DFT results

compound & symmetry & system & functional & remark & result \\
\hline
MoO$_{2}$Cl$_{2}$(a) → MoOCl$_{2}$(a) + O(a) on the Mo(110) surface with a preadsorbed hydrogen density of 10.7 atoms/nm² & - & periodic surface cell of 1.12 square nanometres & r2SCAN+rVV10//rev-vdW-DF2 & the same calculation in rev-vdW-DF2 missed its lab check on clean surfaces' barriers; the layer rearranges into a higher form than its reference, and a lower one may exist; it may split as it lands & energy barrier for the surface reaction from the adsorbed initial state 0.24 eV \\
amorphous SiO2 with 2.1 OSiMe3 and 2.1 OH per nm² & - & F atom (in F5Mo; bonded to Mo; one of 5 alike) of reacted MoF6 (split into CH3F5Mo (with CH3 from the slab, with no bond to the surface) and F (on Si)), coverage 0.69 per nm² & r2SCAN ΔSCF on r2SCAN+rVV10 geometries & not checked against measurements; one small patch, and a learned potential made the glass; the surface is metastable, as it has a lower form; other products may be lower & initial-state contribution to the fluorine 1s chemical shift from fluorine bonded to molybdenum in MoF$_{6}$ vapour -1.62 eV \\
4H-SiC & P6$_{3}$mc, hexagonal & erbium at the silicon position, lattice site of multiplicity 2 and Wyckoff letter a, bonded to 4 C, bond lengths averaging 1.88 Å & DD-RSH-CAM & this method missed its lab check on levels & luminescence band width at 300 K for capture of an electron by the defect with charge 0 0.47 eV \\
amorphous InGaZnO$_{4}$ with a low mass density of 5.24 g cm⁻³ & - & Ga atom (bonded to 4 O; 3.77 Å from the defect) at an O vacancy holding one H (charge -1; as H on metal; the missing O was bonded to 1 In, 1 Ga and 1 Zn; nearest metals Zn at 1.6 Å, Ga at 2.1 Å, In at 2.7 Å, In at 3.6 Å and In at 3.7 Å) & r2SCAN & such values missed their lab check; a learned potential made the glass; metals trap two of the electrons, and in HSE06 such forms are almost never as stable as charge +1; includes a lasting rearrangement of the glass & ⁷¹Ga quadrupole coupling constant (C_Q) -14.9 MHz; electric-field-gradient (EFG) asymmetry η 0.82 \\
MeSH adsorbed on bare W(110) & - & coverage 0.88 × 10¹⁴ cm⁻², molecular state & RPBE & at best metastable, as a reacted form is lower in r2SCAN+rVV10 & shortest S-W bond length between adsorbate and surface 2.47 Å \\
aniline adsorbed on fluorinated monoclinic HfO2(-111), with 18.3 F per nm² & - & coverage 0.76 × 10¹⁴ cm⁻², molecular state & RPBE-D3//r2SCAN+rVV10 & not checked against measurements; the surface is metastable, as it has a lower form; a bond of the surface opens & adsorption energy, defined as E(adsorbate/surface) − E(surface) − E(free adsorbate) -1.82 eV \\
V_O near the Al$_{2}$O$_{3}$/Al$_{0.25}$Ga$_{0.75}$N(0001) interface & - & depth 4.8 Å in a-Al$_{2}$O$_{3}$ from interface 1 with the Ga face (0001) of Al$_{0.25}$Ga$_{0.75}$N, site with 3 Al neighbours & HSE06 & one site in one model; this method missed its lab check & ε(+1/0) − E$_{VBM}$, Al$_{0.25}$Ga$_{0.75}$N 2.51 eV; E$_{C}$ − E$_{t}$ (+1/0, Al$_{0.25}$Ga$_{0.75}$N) 1.20 eV; (+1/0) charge transition level above the VBM of amorphous Al$_{2}$O$_{3}$ 3.12 eV; (+1/0) charge transition level below the CBM of amorphous Al$_{2}$O$_{3}$ 2.32 eV \\
(Mg, Ti)-codoped w-AlN with Mg on 16.7% and Ti on 16.7% of cation sites & - & (0001) epitaxial film, 0% biaxial strain, alloy modeled by one Al$_{32}$Mg$_{8}$Ti$_{8}$N$_{48}$ SQS & r2SCAN+rVV10 & - & average Bader charge per Al atom 2.50 e; average Bader charge per Mg atom 1.70 e; average Bader charge per Ti atom 2.04 e; average Bader charge per N atom -2.29 e \\
amorphous InZnO_x (In/Zn = 1/5) & - & O atom (bonded to 1 In and 3 Zn at 1.99 to 2.16 Å), quenched, defect-free, sample ID 1 & r2SCAN & such values missed their lab check; a learned potential made the glass & ¹⁷O NMR quadrupolar coupling parameter C_Q 4.01 MHz; electric-field-gradient (EFG) asymmetry η 0.57 \\
diamond cubic Si & - & tin at a substitutional site adjacent to gallium at a substitutional site, q = 0, S = 1/2, approximately C_3v symmetry & r2SCAN on HSE06 geometries & probably depends on the cell's size & combined contribution of all gallium atoms to the net spin magnetisation 0.10 electrons; combined contribution of all silicon atoms to the net spin magnetisation 0.74 electrons; combined contribution of all tin atoms to the net spin magnetisation 0.15 electrons \\
bare Cu2O(111) & - & ordered monolayer of the phosphonic acid C6H2F5O3P (R-PO(OH)2 → RPO3H* + H*, R = pentafluorophenyl, H* on a surface anion), 2.15 molecules per nm², 2 per cell & BEEF-vdW on rev-vdW-DF2 geometries & not checked against measurements; a non-stoichiometric surface may be more stable; a proton has passed between the heads, so the equation gives their average form; includes a rearrangement of the surface & ΔE$_{rxn}$ per molecule (vs uncoated surface + gas, negative if favourable) -2.20 eV \\
SiH$_{3}$CH$_{3}$* → CH$_{3}$* + SiH$_{3}$* on Cu(111) & - & - & rev-vdW-DF2 & not checked against measurements & ΔE$_{rxn}$ (species adsorbed separately) 0.44 eV \\
Ruddlesden-Popper phase Ba$_{3}$Ti$_{2}$O$_{7}$ & - & stress-free, space group Fmm2, the ideal Ruddlesden-Popper cell's axes a ≤ b, single domain at 0 K and fixed strain & PBEsol & the same calculation in r2SCAN+rVV10 missed its lab check; functionals disagree over twofold along one direction; functionals disagree on how polar it is; the cell is polar, so this may be a frozen ferroelectric's response & lowest principal value of the static dielectric constant κ 28.7; principal static dielectric constant ε$_{2}$ (ε$_{1}$ ≤ ε$_{2}$ ≤ ε$_{3}$) 55.0; largest principal static dielectric constant 86.2 \\
the aqueous cleavage of the In-O bond of In(OH)2(H2O)-OSi(OH)3 (a cluster model of a silicate of In) by F⁻ & - & 3 further explicit waters, etchant at 1 mol/L, a path on which the metal first binds the new group & r2SCAN-D4/SMD//B3LYP-D4 & this method missed its lab check; includes the metal's uptake of water; the metal may hold too few waters; forms with a further bridge, which can be much lower, were left out & G(reactant complex) − G(separated reactants) at 25 °C -23.8 kJ mol⁻¹; free energy of the In–F bond-forming transition state TS1 relative to the isolated reactants at 25 °C -8.1 kJ mol⁻¹; relative free energy ΔG of IM1 at 25 °C (bond still intact, new ligand other than water at the metal centre, separated reactants taken as zero) -45.3 kJ mol⁻¹; free energy at 25 °C of the second activated complex (2 hydrogen transfers) relative to the sum of the individual reactant free energies -19.0 kJ mol⁻¹; relative free energy of the bond-intact second intermediate bearing a new non-aqua ligand on the metal (25 °C, sum of isolated reactants set to zero) -28.2 kJ mol⁻¹; free energy of the third transition state (In-O bond breaking) with respect to the isolated reactants at 25 °C -10.4 kJ mol⁻¹ \\
wurtzite AlN & P6$_{3}$mc, hexagonal & oxygen at the nitrogen position adjacent to boron at the aluminum position, charge -1, atom: Al with 1 O at 1.83 Å and 3 N at 1.87 to 1.88 Å, 1.8 Å from the defect & HSE06 ΔSCF on r2SCAN geometries & such values missed their lab check, which had only other elements & Al 2p BE shift vs. pristine crystal 0.01 eV \\
anatase TiO$_{2}$ supercell of 16 formula units with 4 O replaced by F and 1 Ti vacancy & - & minimum-energy configuration among those examined, at zero applied stress & r2SCAN+rVV10 & this method missed its lab check; these methods wrongly put other TiO2 phases below rutile & energy relative to rutile 14.5 meV per formula unit \\
β-Si$_{3}$N$_{4}$(0001) with surface densities of 6.0 nm⁻² for NH$_{2}$ and 6.0 nm⁻² for NH & - & band of the C-H stretch of CH3 bonded to N (the higher in wavenumber of 2 such; 2 modes per cell) at the reacting site after the step N-H* + SiMe2(NMe2)2 → N-SiMe2(NMe2)* + HNMe2, slab model with a cell area of 1.5 nm² & PBEsol & not checked against measurements; the product may have lower forms & IR band intensity per simulation cell (electric field along the surface normal) 6.1 km/mol \\
Al(C$_{2}$H$_{5}$)$_{2}$F on Al/Ir-terminated IrAl(110) & - & - & rev-vdW-DF2 & this method missed its lab check & energy of adsorption (negative = exothermic) -2.26 eV; energy of formation from Al(s), CH$_{4}$(g), HF(g) and H$_{2}$(g) -0.75 eV \\
AlHCl$_{2}$ on Al-terminated RuAl(100) & - & - & r2SCAN+rVV10//rev-vdW-DF2 & the same calculation in rev-vdW-DF2 missed its lab check & energy of adsorption (negative = exothermic) -2.74 eV; formation energy with Al(s), HCl(g) and H$_{2}$(g) as reference states -4.42 eV \\
gas-phase dissociation ZrH(NHMe)3 → Zr(NHMe)3 + H & - & - & PBE0-D3(BJ)//ωB97X-D3(BJ) & not checked against measurements & bond dissociation energy at 0 K 3.01 eV \\
Ti(CH3CH(CH3)O)(CH3C(CH3)O) adsorbed on N/Ti-terminated TiN(100) & - & - & rev-vdW-DF2 & - & net adsorbate charge (Bader partitioning of the electron density) -0.29 e; work function shift on adsorption at 1 adsorbate per 1.07 nm² 0.34 eV; harmonic ν$_{max}$ of the adsorbate 3023 1/cm \\
Ga_B defect in a freestanding h-BN monolayer & - & - & HSE06 & - & q at E$_{F}$ = E$_{VBM}$ + E$_{g}$/2 0.00 e; q$_{max}$ (stable charge states) 0.00 e; q$_{min}$ (stable charge states) -1 e \\
Cl–Si bond scission of SiCl* to Cl* + Si* over Ir(111) & - & - & harmonic transition-state theory on r2SCAN+rVV10//rev-vdW-DF2 & the same calculation in rev-vdW-DF2 missed its lab check on barriers & log10 of the forward rate coefficient in s⁻¹ at 200 °C 1.0; log10 of the forward rate coefficient in s⁻¹ at 300 °C 3.1; log10 of the forward rate coefficient in s⁻¹ at 400 °C 4.5; log10 of the reverse rate constant in s⁻¹ at 300 °C, per site at unit coverages 7.8 \\
NiAl(110) with 9.7 F per square nanometre adsorbed on its terrace & - & etch step *AlF2 + *F → AlF3(g) (the Al is an adatom, and takes F from the terrace), in-plane supercell area: 0.92 nm2 & RPBE//r2SCAN+rVV10 & not checked against measurements; other bonds change too & reaction energy including product desorption -0.41 eV; reaction energy with the adsorbed products as the final state -1.41 eV; desorption energy (E$_{des}$) of the gas-phase product 0.99 eV; product desorption energy from the most stable adsorption geometry found 0.67 eV \\